Calculated properties

* m-HfO2, barium substitutional on hafnium (Ba_{Hf}), μ_tot(q = 0) = 0 μB, μ_tot(q = -1) = 1 μB: HSE06 (remark: one charge is never the lowest (negative U); the host also self-traps holes; such barriers missed their lab check, and real ones can be far lower) classical barrier for hole capture at charge state -1 (configuration-coordinate diagram) 0.12 eV
* 4H-SiC (space group P63mc), cobalt interstitial (Co_{i}), N↑ − N↓ equivalent to 2 μB at q = +1 and 1 μB at q = 0, higher-lying local minimum at q = +1: DD-r2SCAN (remark: one charge is never the lowest (negative U); from an extrapolated curve; such barriers missed their lab check, and real ones can be far lower) ΔEb for electron capture, q = +1 (classical, from potential energy curves along the configuration coordinate) 1.29 eV, classical barrier for hole capture at charge state 0 (configuration-coordinate diagram) 1.30 eV
* low quartz (SiO2), arsenic substitutional on silicon neighboring the hydrogen interstitial (As_{Si}–H_{i}), μ_tot(q = 0) = 0 μB, μ_tot(q = -1) = 1 μB: r2SCAN (remark: it has rearranged away from the named sites; one charge is never the lowest (negative U); one vibration describes it poorly; from an extrapolated curve; such barriers missed their lab check, and real ones can be far lower) ΔEb for electron capture, q = 0 (classical, from potential energy curves along the configuration coordinate) 0.88 eV, electron capture barrier from Marcus theory (initial charge state 0) 0.53 eV, hole capture barrier from Marcus theory (initial charge state -1) 0.85 eV
* beta-Si3N4, manganese substitutional on silicon (Mn_{Si}), μ_tot(q = -1) = 4 μB, μ_tot(q = -2) = 5 μB: DD-r2SCAN (remark: from an extrapolated curve; such barriers missed their lab check, and real ones can be far lower) classical barrier for hole capture at charge state -2 (configuration-coordinate diagram) 2.10 eV
* InGaZnO4 (space group P2/m), lithium substitutional on zinc (Li_{Zn}), cation-ordered structure, total magnetic moment 1 μB for q = 0 and 0 μB for q = -1: r2SCAN (remark: depends on the cell's size; from an extrapolated curve; such barriers missed their lab check, and real ones can be far lower) ΔEb for electron capture, q = 0 (classical, from potential energy curves along the configuration coordinate) 1.08 eV, electron capture barrier from Marcus theory (initial charge state 0) 1.63 eV, classical barrier for hole capture at charge state -1 (configuration-coordinate diagram) 0.03 eV, hole capture barrier from Marcus theory (initial charge state -1) 0.04 eV
* wurtzite GaN (space group P63mc), Ge on N's site, net spin 0 μB at charge +5 and 1 μB at charge +4, in a metastable form at charge +5: DD-r2SCAN (remark: it has rearranged away from the named sites; the same atoms are lower as another defect; one charge is never the lowest (negative U); an unsure charge correction; such barriers missed their lab check, and real ones can be far lower) classical barrier for hole capture at charge state +4 (configuration-coordinate diagram) 0.12 eV, hole capture barrier from Marcus theory (initial charge state +4) 0.12 eV
* Si, substitutional titanium (Ti_{Si}), μ_tot(q = 0) = 0 μB, μ_tot(q = -1) = 1 μB: HSE06 (remark: from an extrapolated curve; such barriers missed their lab check, and real ones can be far lower) ΔEb for electron capture, q = 0 (classical, from potential energy curves along the configuration coordinate) 0.22 eV